Computed values

B absorbed interstitially just under the (0001) surface of Ru, 1.7 B atoms/nm², lowest-energy site within 2.15 Å below the surface by rev-vdW-DF2 -> B z-coordinate relative to the top atoms of the clean slab (positive towards vacuum) -0.56 Å, distance from the boron atom to its nearest ruthenium neighbor 1.94 Å, net charge on boron (Bader partitioning) 0.18 e
aqueous reaction H2O + [Si(OH)3(OGa(OH)3)]⁻ → Si(OH)4 + [Ga(OH)4]⁻, 1 M undissociated species in pure water, implicit solvent only by ωB97M-V/SMD//B3LYP-D4 (remark: checked against only a few measurements) -> Gibbs free energy of reaction at 25 °C 18.5 kJ mol⁻¹, ΔE_elec of reaction 43.8 kJ mol⁻¹
reaction AlH3(N(CH3)3)* → AlH3* + N(CH3)3* on Al-terminated θ-CuAl2(001) precovered with 15.7 Al per nm², simulation cell of 1.46 nm² in the surface plane by harmonic transition-state theory on r2SCAN+rVV10//rev-vdW-DF2 (remark: the same calculation in rev-vdW-DF2 missed its lab check on clean surfaces' barriers; the barrier may be too high, as the path starts above the reactants' lowest state; only an estimate, as no saddle converged; may be too fast, as any rise to the separated fragments isn't counted) -> decadic logarithm of the forward rate coefficient in s⁻¹ at 200 °C 4.5, decadic logarithm of the forward rate coefficient in s⁻¹ at 300 °C 6.0, decadic logarithm of the forward rate coefficient in s⁻¹ at 400 °C 7.1, log₁₀ of the surface reaction probability per collision from the gas phase at 300 °C -0.1
P at the Σ3 symmetric tilt boundary with (112) boundary plane and [1-10] tilt axis in fcc Rh, solute concentration at the boundary of 1 atom/0.71 nm² by RPBE (remark: only its sign in r2SCAN was checked against measurements) -> change in Griffith work of interfacial separation per solute atom (Rice-Wang, negative if embrittling), solute kept at the site where cleavage finds it -0.91 eV
Ti–N bond cleavage in TiF3-NH2 (a cluster model of the oxidized titanium nitride surface) by F⁻ in aqueous solution, explicit solvation by 3 further H2O, 1 mol dm⁻³ etchant, mechanism in which the metal first coordinates the new ligand by B3LYP-D4/C-PCM (remark: this method missed its lab check; the metal has fewer neighbors than in many solids, so may react far more easily than its film; the metal may hold too few waters; ωB97M-V's barriers on metals are below measured ones) -> Gibbs free energy increase at 25 °C between the two points that define the ωB97M-V barrier 33.4 kJ mol⁻¹
HCl adsorbed on Al/Ni-terminated NiAl(110) by detailed balance with unit sticking on rev-vdW-DF2 (remark: this method missed its lab check on binding energies) -> base-10 logarithm of the desorption rate constant in s⁻¹ at 200 °C 11.6, base-10 logarithm of the desorption rate constant in s⁻¹ at 300 °C 11.9, base-10 logarithm of the desorption rate constant in s⁻¹ at 400 °C 12.1
zinc-blende ZnSe (No. 216), P_Zn by r2SCAN with HSE06 band edges -> E_ZPL (hole capture, initial charge 0) 1.48 eV, relaxation energy E_rel (hole capture, initial charge 0) 0.79 eV, average vibrational quantum for hole capture by a center of charge 0 12 meV, lower limit of the Huang-Rhys parameter for hole capture at q = 0 66.9, classical energy barrier for hole capture by multiphonon emission at charge 0 0.15 eV, luminescence band width at 300 K for capture of a hole by the defect with charge 0 0.48 eV
rearranged surface-fluorinated wz-ZnO(10-10) slab bearing F, with a further 2 F substituted for each of 1.5 O atoms per nm², lateral cell area of 1.34 nm² by r2SCAN+rVV10 (remark: a rebuilt layer, which a real surface needn't reach) -> E_vac(modified) − E_vac(unmodified), each relative to the potential deep in the slab 0.27 eV
B-N bond breaking by HF(aq) plus H3O⁺(aq) in SiBN modeled as a B(OH)2-NHSiH3 cluster, microsolvated by 3 additional H2O, c(preassociated etchant) = 1 mol/L, associative path by r2SCAN-D4/SMD//B3LYP-D4 (remark: this method missed its lab check; the change with temperature is unreliable) -> per-bond log10 TST rate (rate in s⁻¹) for 1 M preassociated etchant at T = 80 °C 5.9
neutral Ne atom interacting with a neutral Zr atom in vacuum, lowest-energy state found, with respect to the isolated atoms by scalar-relativistic Hartree-Fock (remark: not checked against measurements) -> interatomic potential at 1.8 Å 3.041 eV, interatomic potential at 2 Å 1.473 eV, interatomic potential at 2.2 Å 0.738 eV, interatomic potential at 2.4 Å 0.415 eV, interatomic potential at 2.6 Å 0.262 eV, interatomic potential at 2.8 Å 0.179 eV
non-crystalline In–Ga–Zn oxide with [In]:[Ga]:[Zn] = 1:4:1, Ga atom (bonded to 6 O; to 4 O without the defect; 2.44 Å from the defect) at interstitial H (charge -1; as a hydroxyl; nearest metals Ga at 2.4 Å, Ga at 2.4 Å, Ga at 2.5 Å, In at 2.7 Å and In at 2.9 Å) by r2SCAN meta-GGA (remark: such values missed their lab check; a learned potential made the glass; metals trap two of the electrons, and in HSE06 such forms are almost never as stable as charge +1; includes a lasting rearrangement of the glass) -> C_Q (e²qQ/h) of ⁷¹Ga 20.2 MHz, EFG tensor asymmetry 0.67
aqueous-phase HF attack that cleaves the Zr–O bond of the Zr-silicate model cluster Zr(OH)3-OSi(OH)3, explicit solvation by 3 further H2O, 1 mol dm⁻³ etchant, mechanism in which the metal first coordinates the new ligand by LC-ωPBE-D3(BJ)/SMD//B3LYP-D4 (remark: this method missed its lab check; the metal has fewer neighbors than in many solids, so may react far more easily than its film; the metal may hold too few waters; ωB97M-V's barriers on metals are below measured ones; forms with a further bridge, which can be much lower, were left out) -> Gibbs energy of activation at 25 °C taken as the largest increase from the reactants or any preceding minimum 53.7 kJ mol⁻¹, log10 k (Eyring, per bond, k in s⁻¹, 25 °C, 1 M etchant) 3.4
Hf(NH)Cl* → HfNCl* + H* on Hf/N-terminated HfN(100) by harmonic transition-state theory on optB88-vdW//rev-vdW-DF2 (remark: the same calculation in rev-vdW-DF2 missed its lab check on barriers; the program warned about an electronic state; the barrier may be too low, as DFT didn't follow the whole path) -> decadic logarithm of the forward rate coefficient in s⁻¹ at 200 °C 1.5, decadic logarithm of the forward rate coefficient in s⁻¹ at 300 °C 3.5, decadic logarithm of the forward rate coefficient in s⁻¹ at 400 °C 4.9, log10 kb (s⁻¹ per site, unit coverages) at 300 °C 5.7
Al substituting for Co at the Σ11 (113)[1-10] symmetric tilt grain boundary in fluorite CoSi2, 2.13 solute atoms per nm² by PBEsol + Landauer transport (remark: the same calculation in r2SCAN missed its lab check on pure metals' clean boundaries; may not be converged) -> solute-induced increase in specific grain boundary resistance 0.31 fΩ m², AR 2.19 fΩ m², mean electron reflectance 63.9 %, ballistic Landauer conductance per unit area 0.2924 ×10¹⁵ S/m²
gaseous CrS2, name: chromium disulfide by CCSD(T)//ωB97X-D3(BJ) (remark: not checked against measurements; spin-contaminated) -> vertical EA 3.23 eV
S occupying an interfacial Si site in the coincidence-matched Si-terminated CoSi2(111)/Ti(0001) heterostructure, A = 0.86 nm² per solute, coincidence lattice of 7:12 surface meshes, azimuthal rotation 10.9°, Ti strained by -2.2% and -2.2% by r2SCAN meta-GGA (remark: not checked against measurements; an idealized interface, with no sites tried inside the Ti; the partner has distorted; the host has moments that may be an artifact; the interface was relaxed in a higher electronic state) -> minimum segregation energy over all sites, relative to a substitutional site in bulk CoSi2 (negative if bound) -1.77 eV